First-principles data

1. amorphous InGaZnO4 of low density (5.53 g/cm³), In atom (with a share of the trapped electrons; neighbours O at 2.14, 2.20, 2.20 and 2.47 Å; nearest metal Ga at 2.60 Å; 1.71 Å from the defect) at an O vacancy (charge 0; the missing O was bonded to 1 In and 2 Ga; nearest metals Ga at 1.5 Å, In at 1.7 Å, Ga at 2.5 Å, Zn at 3.3 Å and In at 3.4 Å): LAK ΔSCF on r2SCAN geometries (remark: not checked against measurements; a learned potential made the glass) In 3d chemical shift in binding energy, referenced to the average of all In sites in the defect-free film -0.30 eV